{"compound": "Ga4Ni2Y3", "space_group": "C2/m, #12", "method": "r²SCAN", "nearest neighbours (Ni–Ga) [Å]": 2.44, "nearest neighbours (Y–Ga) [Å]": 2.89, "nearest neighbours (Y–Ni) [Å]": 2.92}
{"compound": "BaAsSe2F", "space_group": "P-1", "method": "r²SCAN+rVV10", "nearest neighbours (As–Se) [Å]": 2.34, "nearest neighbours (Ba–F) [Å]": 2.65}
{"compound": "Ru2LaB2", "space_group": "Fddd, #70", "method": "r²SCAN", "nearest neighbours (Ru–B) [Å]": 2.10, "nearest neighbours (La–B) [Å]": 2.95}
{"compound": "elpasolite EuNaCs2Cl6", "method": "r²SCAN+rVV10", "nearest neighbours (Eu–Cl) [Å]": 2.67, "nearest neighbours (Na–Cl) [Å]": 2.70, "nearest neighbours (Cs–Cl) [Å]": 3.79}
{"compound": "FeNbB", "space_group": "Pnma, #62", "method": "r²SCAN", "nearest neighbours (Fe–B) [Å]": 2.16, "nearest neighbours (Nb–B) [Å]": 2.41}
{"compound": "SnLaGe", "space_group": "Cmcm, #63", "method": "r²SCAN", "nearest neighbours (Ge–Ge) [Å]": 2.56, "nearest neighbours (La–Ge) [Å]": 3.12, "nearest neighbours (Sn–Sn) [Å]": 3.13}
{"compound": "AlMnCr", "space_group": "P3m1, #156", "method": "r²SCAN", "nearest neighbours (Cr–Mn) [Å]": 2.52, "nearest neighbours (Al–Al) [Å]": 2.67}
{"compound": "HfFeSr2O6", "space_group": "Fm-3m, #225", "method": "r²SCAN+U", "nearest neighbours (Fe–O) [Å]": 1.94, "nearest neighbours (Hf–O) [Å]": 2.04, "nearest neighbours (Sr–O) [Å]": 2.82}
{"compound": "Mn5As4", "space_group": "Cmc21, #36", "method": "r²SCAN", "nearest neighbours (Mn–As) [Å]": 2.49}
{"compound": "Ga2PdLa2", "space_group": "C2/m, #12", "method": "r²SCAN", "nearest neighbours (Ga–Ga) [Å]": 2.60, "nearest neighbours (Pd–Ga) [Å]": 2.62, "nearest neighbours (La–Pd) [Å]": 2.76}
{"compound": "EuHAsO4", "space_group": "P2/c", "method": "r²SCAN", "nearest neighbours (H–O) [Å]": 1.20, "nearest neighbours (As–O) [Å]": 1.67, "nearest neighbours (Eu–O) [Å]": 2.53}
{"compound": "GaSrBrCl2", "space_group": "P21/m, #11", "method": "r²SCAN+rVV10", "nearest neighbours (Ga–Cl) [Å]": 2.74, "nearest neighbours (Sr–Cl) [Å]": 2.92, "nearest neighbours (Sr–Br) [Å]": 3.09}
{"compound": "Sc3RuGa3Ge2", "space_group": "P-62m", "method": "r²SCAN", "nearest neighbours (Ru–Ga) [Å]": 2.58, "nearest neighbours (Ga–Ge) [Å]": 2.60, "nearest neighbours (Sc–Ru) [Å]": 2.77}
{"compound": "Al5NbHf6", "space_group": "Cmmm, #65", "method": "r²SCAN", "nearest neighbours (Hf–Al) [Å]": 2.91, "nearest neighbours (Hf–Nb) [Å]": 2.92}
{"compound": "half-doped LSMO (SrLaMn2O6)", "space_group": "I-42m, #121", "method": "r²SCAN+U", "nearest neighbours (Mn–O) [Å]": 1.94, "nearest neighbours (La–O) [Å]": 2.53, "nearest neighbours (Sr–O) [Å]": 2.59}
{"compound": "ScTa4Mn5", "space_group": "P4/mmm", "method": "r²SCAN", "nearest neighbours (Ta–Mn) [Å]": 2.63, "nearest neighbours (Sc–Mn) [Å]": 2.95}